formula	case	functional	remark	bond length d(Pt-H) [Å]	shortest Pt–Pt bond length [Å]	d_max(Pt–Pt) [Å]
adsorbate-free Pt (111) facet	surface Pt atom (bonded to H and 9 Pt; level with the adsorbate-free surface's top heavy atom; one of 3 alike) beside the adsorbed product of the step Pt(MeCp)Me3 → C9H15Pt* + H* (Pt(MeCp)Me3 dissociates at a C-H bond of the ring's methyl), adsorption density 0.94 nm⁻²	r2SCAN+rVV10	the program warned about the relaxation's electronic state; the product may have lower forms	1.86	2.74	2.86